amorphous InGaZnO₄ quenched at 3 K/ps, In atom (neighbours O at 2.02, 2.07, 2.12, 2.22 and 2.25 Å; nearest metal Ga at 3.07 Å; 2.33 Å from the defect) at an O vacancy (charge +2; the missing O was bonded to 3 In and 1 Zn; nearest metals In at 2.2 Å, In at 2.3 Å, In at 2.6 Å, Zn at 2.7 Å and Ga at 3.1 Å) / r²SCAN ΔSCF (remark: not checked against measurements; a learned potential made the glass; without the cell's charged background, about 0.2 eV higher per unit of positive charge) / core-level In 3d binding-energy shift (relative to its element's mean in the defect-free film) 0.23 eV